Calculated properties

PBEsol on HSE06 geometries gives a nearest-neighbor Si<sub>Ga</sub>–V<sub>As</sub> pair in cubic gallium monoarsenide (charge +1, spin 1/2, about Cs symmetry, nucleus: As with 4 Ga at 2.45 to 2.46 Å, 6.18 Å from the atom with the most spin, mean of 2 alike) (remark: this charge is never the stable one) a ⁷⁵As NQCC of 10.3 MHz and a Voronoi spin population of the atom of 0.017 electrons.